Simulation summary

1. Mg(ClO$_{4}$)$_{2}$·6H$_{2}$O in Pmn2$_{1}$: r²SCAN+D3 calculated E$_{g}$ 6.28 eV
2. PrZn$_{3}$As$_{3}$ (praseodymium zinc arsenide) in P6$_{3}$/mmc: DFT-HSE06 (remark: 4f levels left out) calculated E$_{g}$ 0.39 eV